compound & symmetry & case & functional & remark & result \\
\hline
MgZnCd₄O₆ & Cm, no. 8 & - & DFT (PBEsol) & doubtful: the gap is so narrow that the bands may be inverted & electron effective mass 0.08 electron masses \\
GaAlB₂N₄(010) surface & Cm, no. 8 & 7.1 Å slab & PBE0@PBE & - & calculated band gap 4.12 eV \\
SnGe₃ & R3m, no. 160 & - & DFT (PBE) & - & density 5.181 g/cm³; mean distance to the nearest neighbour 2.547 Å; lattice constant a 4.238 Å; lattice constant c 20.81 Å; mean distance from Ge to its 4 nearest neighbours 2.582 Å \\
TiCoCuAl(110) surface & P4mm, no. 99 & 7.9 Å slab & DFT (PBE) & - & work function 4.21 eV \\